Q: What does r²SCAN+SOC give for CaZrN2 (space group Imma)?
A: The density of states within about 0.4 eV of the Fermi energy is 0.092 states/eV per atom.

Q: What does r2SCAN meta-GGA give for Hf2InN (space group R-3m) (+2% uniaxial strain along [11-20])?
A: The unit cell dimension c is 22.12 Å, the density is 11.98 g cm⁻³, the avg. NN distance r_NN is 2.443 Å, the shortest center-to-vertex distance in the N coordination polyhedron is 2.229 Å, the maximum first-shell N–neighbour separation r_max is 2.253 Å and the strain averaged over the two transverse directions is -0.503 %.